Computed values

Sr2RhAl3 (P6_3/mmc); r2SCAN; states at the Fermi level per eV per atom of its element (Sr 4d) 0.41; states at the Fermi level per eV per atom of its element (Rh 4d) 0.41; states at the Fermi level per eV per atom of its element (Al 3p) 0.48